Computed values

Crystal; Symmetry; Case; Method; Remark; Formation enthalpy [eV]
Ag₃Al; C2/c, monoclinic; neutral aluminum-on-silver antisite defect (next to 9 Ag and 3 Al), silver-rich, 32 atoms/cell; DFT-r2SCAN; doubtful; 0.1